First-principles data

Task: estimate the r2SCAN result for ordered Cs₀.₅Rb₀.₅GdO₂ (No. 187).
Answer: ΔH_f -2.8 eV/atom

Task: estimate the r2SCAN result for Ge1 In2 N4 Zn1 (No. 31).
Answer: magnetic moment per atom 0.0 μB/atom

Task: estimate the r2SCAN+U result for Cs3 Fe1 Mo2 O24 S6 (No. 147).
Answer: shear modulus 19 GPa and elastic modulus 47 GPa

Q: What does r2SCAN+rVV10 give for In1 Li3 Sb2 (No. 122)?
A: The magnetic moment per atom is 0.0 μB/atom.

Q: What does r2SCAN give for Ba8 Mg3 O24 Si6 Sr1 (No. 157) (treated as non-magnetic)?
A: The ρ_calc is 5.08 g cm⁻³ and the cohesive energy per atom is 6.04 eV/atom.

Task: estimate the HSE06 result for Ba3HfTi2O9 (P-3m1).
Answer: calculated direct band gap 3.80 eV and calculated band gap with SOC 3.65 eV

Q: What does r2SCAN give for the (001) S2 Se14 Tl1 V8 surface (No. 6)?
A: The E_surf is 0.0 J m-2.

Task: estimate the r2SCAN result for Cs1 Cu3 K2 P2 (No. 166).
Answer: ΔH_f -0.4 eV/atom

Task: estimate the PBEsol result for Ti5Ge4 (Pnma).
Answer: ρ_calc 6.26 g cm⁻³, energy relative to competing phases -16 meV/atom and total density of states (TDOS) at E_F 0.55 per eV per atom

Q: What does r2SCAN give for WP8O12 (R-3m)?
A: The ρ_calc is 3.45 g cm⁻³, the energy relative to competing phases is 75 meV/atom and the cohesive energy per atom is 4.98 eV/atom.

Q: What does r2SCAN+U give for O53 Ta2 Ti24 (No. 5) (remark: the crystal is unstable)?
A: The energy cost of O₂ loss is 1.30 eV per molecule.

Task: estimate the r2SCAN, harmonic result for BaZr4N6 (P2/m).
Answer: r2SCAN-calculated lowest optical vibrational frequency at Γ (minus sign for imaginary modes) 57 cm-1, maximum Γ-point phonon frequency ω_max (r²SCAN, no non-analytic term correction) 665 cm-1, lowest phonon frequency at cell-doubling wave vectors from r2SCAN (negative values denote imaginary modes) -28 cm-1, softest unstable phonon frequency calculated with the r2SCAN functional (negative, or 0 if there is none) -28 cm-1 and maximum phonon frequency (r2SCAN) 696 cm-1

Q: What does r2SCAN give for Co1 Cu4 Ni3 V4 (No. 10)?
A: The largest atomic magnetic moment is 0.83 μ_B.

Q: What does r2SCAN+U give for vanadium(V) oxide arsenate (VAsO₅) (No. 19)?
A: The K_0 is 96 GPa.

Q: What does HSE06 give for Ag₈In₇CmTe₁₂Se₄ (No. 1)?
A: The calculated electronic band gap is 1.1 eV.

Task: estimate the r2SCAN result for the (211) Ac1 Al1 O3 surface (No. 221).
Answer: ionisation energy 6.2 eV

Q: What does HSE06 give for dicalcium lead tetraoxide (Ca₂PbO₄) (No. 55)?
A: The calculated direct band gap is 3.03 eV.

Task: estimate the G₀W₀@r2SCAN result for N2 O13 Sn4 (No. 4).
Answer: calculated E_g^QP (G₀W₀) 3.32 eV

Q: What does r2SCAN give for La1 O6 Te1 Y1 (No. 19)?
A: The ΔH_f is -2.7 eV/atom.

Q: What does r2SCAN give for ordered Hg₀.₅Cd₀.₂₅Zn₀.₂₅S (No. 121)?
A: The r2SCAN high-frequency relative permittivity is 7.25.

Task: estimate the r2SCAN+rVV10 result for K2ZrSnTe4 (Pbcm).
Answer: mean atomic volume 34 A^3/atom

Q: What does r2SCAN give for the (20-23) surface of BaPtSb (P63/mmc)?
A: The E_surf is 0.7 J m-2.

Q: What does r2SCAN give for LaNi2Ge2 (I4/mmm)?
A: The magnetic moment per atom is 0.0 μB/atom.

Task: estimate the r2SCAN+rVV10 result for the (210) surface of Sn4TeSe3 (P213) (remark: perhaps lowered by a distortion).
Answer: E_surf 0.4 J m-2